Calculated properties

IrCr3N (Pm-3m, no. 221) by DFT (r2SCAN) => site magnetic moment (max.) 2.14 μB, volume magnetization μ0M 0.34 T, Fermi-level spin polarization magnitude 9 %, magnetic energy difference ΔE = E_other − EFM (lowest-energy other order) -286 meV per magnetic atom
TlMnSe2 (P63/mmc) by DFT (r2SCAN) => site magnetic moment (max.) 4.02 μB, volume magnetization μ0M 0.49 T, Fermi-level spin polarization magnitude 92 %, magnetic energy difference ΔE = E_other − EFM (lowest-energy other order) 72.9 meV per magnetic atom